{"formula": "Cu2Cr3HfS8 (copper chromium hafnium sulfide)", "sg": "Pmna, No. 53", "case": "temp. 300 K", "xc": "r2SCAN meta-GGA", "remark": "metallic, and in good metals electrons carry most of the heat; the lattice part leaves out scattering by electrons, so may be too high", "intragranular κ_lat along the a axis (grain size 100 nm) [W/(m K)]": 3.4, "κL ∥ b (within one 100 nm grain) [W/(m K)]": 2.5, "lattice thermal conductivity κL of an individual 100 nm crystallite along the c axis [W/(m K)]": 2.9}
{"formula": "CoGe(BO3)2", "sg": "R-3, No. 148", "case": "temp. 600 K", "xc": "r2SCAN+U", "intragranular κ_lat along the a axis (grain size 100 nm) [W/(m K)]": 7.8, "κL ∥ b (within one 100 nm grain) [W/(m K)]": 7.8, "lattice thermal conductivity κL of an individual 100 nm crystallite along the c axis [W/(m K)]": 4.9}
{"formula": "O3-KCrS2", "case": "temp. 300 K", "xc": "r2SCAN meta-GGA", "intragranular κ_lat along the a axis (grain size 100 nm) [W/(m K)]": 9.0, "κL ∥ b (within one 100 nm grain) [W/(m K)]": 9.0, "lattice thermal conductivity κL of an individual 100 nm crystallite along the c axis [W/(m K)]": 3.6}
{"formula": "Sm3(BO3)S3", "sg": "P-1, No. 2", "case": "temp. 600 K", "xc": "r2SCAN meta-GGA", "intragranular κ_lat along the a axis (grain size 100 nm) [W/(m K)]": 1.6, "κL ∥ b (within one 100 nm grain) [W/(m K)]": 1.1, "lattice thermal conductivity κL of an individual 100 nm crystallite along the c axis [W/(m K)]": 1.3}
{"formula": "SrGe2B2O8", "sg": "Pnma, No. 62", "case": "temp. 300 K", "xc": "r2SCAN meta-GGA", "intragranular κ_lat along the a axis (grain size 100 nm) [W/(m K)]": 2.2, "κL ∥ b (within one 100 nm grain) [W/(m K)]": 2.6, "lattice thermal conductivity κL of an individual 100 nm crystallite along the c axis [W/(m K)]": 1.9}
{"formula": "YbPO4", "sg": "I41/amd", "case": "at 300 K", "xc": "r2SCAN meta-GGA", "intragranular κ_lat along the a axis (grain size 100 nm) [W/(m K)]": 6.6, "κL ∥ b (within one 100 nm grain) [W/(m K)]": 6.6, "lattice thermal conductivity κL of an individual 100 nm crystallite along the c axis [W/(m K)]": 8.7}
{"formula": "RbMn2Cl5", "sg": "Cmcm", "case": "at 300 K", "xc": "r2SCAN+U+rVV10", "intragranular κ_lat along the a axis (grain size 100 nm) [W/(m K)]": 0.92, "κL ∥ b (within one 100 nm grain) [W/(m K)]": 0.78, "lattice thermal conductivity κL of an individual 100 nm crystallite along the c axis [W/(m K)]": 0.87}
{"formula": "CaFeF5 (calcium iron fluoride)", "sg": "P21/c, No. 14", "case": "temp. 300 K", "xc": "r2SCAN+U", "intragranular κ_lat along the a axis (grain size 100 nm) [W/(m K)]": 1.5, "κL ∥ b (within one 100 nm grain) [W/(m K)]": 1.6, "lattice thermal conductivity κL of an individual 100 nm crystallite along the c axis [W/(m K)]": 1.7}
{"formula": "Mg2MoO4(SeO3)", "sg": "P21", "case": "at 300 K", "xc": "r2SCAN meta-GGA", "intragranular κ_lat along the a axis (grain size 100 nm) [W/(m K)]": 1.8, "κL ∥ b (within one 100 nm grain) [W/(m K)]": 1.5, "lattice thermal conductivity κL of an individual 100 nm crystallite along the c axis [W/(m K)]": 1.6}
{"formula": "Cr2Se3S", "sg": "P3m1", "case": "at 300 K", "xc": "r2SCAN+rVV10", "intragranular κ_lat along the a axis (grain size 100 nm) [W/(m K)]": 20, "κL ∥ b (within one 100 nm grain) [W/(m K)]": 20, "lattice thermal conductivity κL of an individual 100 nm crystallite along the c axis [W/(m K)]": 0.54}
{"formula": "LaCuO3 (lanthanum copper oxide)", "sg": "Pbcm, No. 57", "case": "temp. 600 K", "xc": "r2SCAN meta-GGA", "intragranular κ_lat along the a axis (grain size 100 nm) [W/(m K)]": 2.5, "κL ∥ b (within one 100 nm grain) [W/(m K)]": 2.7, "lattice thermal conductivity κL of an individual 100 nm crystallite along the c axis [W/(m K)]": 4.2}
{"formula": "YVF5 (yttrium vanadium fluoride)", "sg": "C2/c, No. 15", "case": "temp. 300 K", "xc": "r2SCAN+U", "intragranular κ_lat along the a axis (grain size 100 nm) [W/(m K)]": 4.2, "κL ∥ b (within one 100 nm grain) [W/(m K)]": 2.1, "lattice thermal conductivity κL of an individual 100 nm crystallite along the c axis [W/(m K)]": 2.7}
{"formula": "V2OF5", "sg": "P1", "case": "at 300 K", "xc": "r2SCAN+U", "intragranular κ_lat along the a axis (grain size 100 nm) [W/(m K)]": 4.7, "κL ∥ b (within one 100 nm grain) [W/(m K)]": 4.8, "lattice thermal conductivity κL of an individual 100 nm crystallite along the c axis [W/(m K)]": 5.7}
{"formula": "SrSnSiO5", "sg": "C2/c, No. 15", "case": "temp. 600 K", "xc": "r2SCAN meta-GGA", "intragranular κ_lat along the a axis (grain size 100 nm) [W/(m K)]": 1.4, "κL ∥ b (within one 100 nm grain) [W/(m K)]": 1.6, "lattice thermal conductivity κL of an individual 100 nm crystallite along the c axis [W/(m K)]": 1.4}
{"formula": "TiTaO4", "sg": "I41md", "case": "at 600 K", "xc": "r2SCAN+U", "intragranular κ_lat along the a axis (grain size 100 nm) [W/(m K)]": 3.7, "κL ∥ b (within one 100 nm grain) [W/(m K)]": 3.7, "lattice thermal conductivity κL of an individual 100 nm crystallite along the c axis [W/(m K)]": 3.4}
{"formula": "β-Ta3Ge", "case": "temp. 600 K", "xc": "r2SCAN meta-GGA", "remark": "metallic, and in good metals electrons carry most of the heat; the lattice part leaves out scattering by electrons, so may be too high", "intragranular κ_lat along the a axis (grain size 100 nm) [W/(m K)]": 2.3, "κL ∥ b (within one 100 nm grain) [W/(m K)]": 2.3, "lattice thermal conductivity κL of an individual 100 nm crystallite along the c axis [W/(m K)]": 3.0}